Simulation summary

L10 NiFe (space group P4/mmm), +0.8% uniaxial strain along [001] by EAM (force field) => lowest optical phonon at the zone centre (negative if imaginary) 196.2 cm⁻¹